Computed values

## monoclinic HfO2, oxygen-zirconium pair (O_i–Zr_Hf), q = 0, 3-fold coordinated O site, host O–Hf bond lengths 2.04–2.14 Å
r²SCAN results
q_Bader(O) for one atom 2.9 Å from the defect center: -1.34 e
q_Bader(O) for one atom 3.0 Å from the defect center: -1.35 e
q_Bader(Hf) for one atom 3.1 Å from the defect center: 2.65 e
net Bader charge of one oxygen atom located 3.1 Å from the center of the defect, for the lower-valued of 2 kinds of site there: -1.35 e
Bader charge on a single O atom at 3.1 Å from the defect centre, the higher of 2 distinct values there: -1.29 e
q_Bader(O) for one atom 3.2 Å from the defect center: -1.35 e

## alpha-quartz SiO2 in P3_221, trigonal, vacancy-fluorine pair (V_O–F_O), charge state -1
r²SCAN results
q_Bader(O) for one atom 4.0 Å from the defect center: -1.62 e
q_Bader(O) for one atom 4.3 Å from the defect center: -1.62 e
mean Bader charge per atom for 2 O atoms lying 4.4 Å from the defect center: -1.62 e
q_Bader(O) for one atom 5.2 Å from the defect center: -1.62 e

## sapphire (Al2O3), hydrogen-vacancy pair (H_i–V_O), charge state -1
r²SCAN results
mean Bader charge per atom for 3 O atoms lying 2.6 Å from the defect center: -1.68 e
q_Bader(O) for one atom 2.7 Å from the defect center: -1.69 e
mean Bader charge per atom for 2 O atoms lying 2.8 Å from the defect center: -1.70 e
q_Bader(Al) for one atom 3.0 Å from the defect center: 2.51 e
q_Bader(Al) for one atom 3.1 Å from the defect center: 2.51 e
q_Bader(O) for one atom 3.3 Å from the defect center: -1.71 e

## InGaZnO4 in P2/m, monoclinic, vacancy-gallium pair (V_Zn–Ga_Zn), ordered rows of gallium and zinc, defect charge -1
r²SCAN results
q_Bader(O) for one atom 1.4 Å from the defect center: -1.27 e
q_Bader(O) for one atom 1.6 Å from the defect center: -1.29 e
q_Bader(Ga) for one atom 1.6 Å from the defect center: 1.94 e
mean Bader charge per atom for 4 O atoms lying 2.8 Å from the defect center: -1.29 e
mean Bader charge per atom for 4 Ga atoms lying 2.8 Å from the defect center: 1.92 e
net Bader charge of one oxygen atom located 3.4 Å from the center of the defect, for the lower-valued of 2 kinds of site there: -1.29 e